Compound & Case & Method & Remark & Spin density integrated over the atom's Voronoi cell [electrons] \\
\hline
ferroelectric orthorhombic HfO2 & W_Hf defect, charge -2, spin 1, about C1 symmetry, nucleus: W with 6 O at 2.09 to 2.32 Å and 1 Hf at 2.88 Å, part of the defect and with the most spin & PBEsol on HSE06 geometries & this charge is never the stable one; the electron may be partly the host's own & 1.385 \\